| Compound | Symmetry | System | Method | Remark | Result |
|---|---|---|---|---|---|
| Al1 Ir1 | Pm-3m | freestanding 3.03-nm-thick (111)-oriented thin film, 35-atomic-layer slab, Al termination on both surfaces, 300 K, current ∥ [10-1] | RPBE on rescaled r2SCAN geometries | not checked against measurements | conductance per unit width in the ballistic limit (Fermi energy shifted by -0.2 eV) 14.1 G₀/nm; conductance per unit width in the ballistic limit (Fermi energy shifted by -0.1 eV) 12.2 G₀/nm; conductance per unit width in the ballistic limit (Fermi energy shifted by +0.1 eV) 11.7 G₀/nm; conductance per unit width in the ballistic limit (Fermi energy shifted by +0.2 eV) 12.4 G₀/nm |
| the gas-phase silylation MoH2Cp2 + Si2H6 → MoH(SiH3)Cp2 + SiH4 | - | - | PBE0-D3(BJ)//ωB97X-D3(BJ) | not checked against measurements | ΔH_rxn at 298 K -36.2 kJ/mol |
| MnP-type NiSi(010) under a thin melt-quenched SiOCH layer | - | layer of 50 atoms per nm², mean of 2 samples, 114 Å² surface cell | r2SCAN | not checked against measurements; a learned potential made the layer | fraction of reflected electrons with conserved in-plane wavevector 0.37; proportion of electrons scattered into another band on reflection 0.61 |
| ML α-In₂Se₃ | - | at +2% biaxial strain, in a form with sixfold metals and the middle anion moved towards a lower metal, on the polar form's lattice | PBEsol | not checked against measurements | total energy referenced to the polar state 51.48 meV per 5-atom cell |
| gas-phase dissociation LaMe2(OH)⁻ → LaMe(OH) + CH3⁻ | - | - | ωB97M-V//ωB97X-D3(BJ) | not checked against measurements | fragmentation energy at 0 K 3.14 eV |
| a-La₂O₃/a-SiO₂ stack | - | Si atom (bonded to 4 O at 1.60 to 1.62 Å; 6.3 Å into the amorphous SiO2 from the interface) in a stack | PBEsol ΔSCF on HSE06 geometries | atoms' shifts narrowly missed their lab check; one small model of the interface; the frozen core made Si's shifts 12% too large in test molecules | Si 2p core-level shift with respect to the mean binding energy in the a-SiO₂ interior 0.02 eV; initial-state ΔBE(Si 2p) vs. mean line in the a-SiO₂ interior 0.00 eV; core-hole screening contribution to the Si 2p shift with respect to the average line in the interior of the amorphous SiO₂ 0.02 eV |
| bond scission in adsorbed C₂H₆ to give 2 CH₃* on the N/Ti-terminated surface of TiN(100) | - | - | r2SCAN+rVV10//rev-vdW-DF2 | the same calculation in rev-vdW-DF2 missed its lab check | Ea from the adsorbed reactant 2.92 eV; ETS relative to the gas-phase reactant 2.60 eV |
| amorphous SiO2 with 4.1 OH per nm² | - | band of the rock of CH3 bonded to O (4 modes per cell) at the reacting site after the step O-H* + SiPh(OMe)3 → O-SiPh(OMe)2* + MeOH, 1.5 nm² cell | PBEsol | such values missed their lab check in r2SCAN+rVV10; one small patch, and a learned potential made the glass; the product may have lower forms | intensity-weighted band center in the harmonic approximation 1157 cm^-1 |